| formula | space group | method | result |
|---|---|---|---|
| trigonal BiAcOF₄ | No. 156 | r2SCAN meta-GGA | calculated density 7.71 g/cm³; energy above the convex hull of competing phases 170 meV/atom; cohesive energy per atom 5.02 eV atom⁻¹ |
| rhombohedral BiFrPo₂ | No. 166 | r2SCAN+rVV10 | calculated density 8.02 g/cm³; energy above the convex hull of competing phases -17 meV/atom |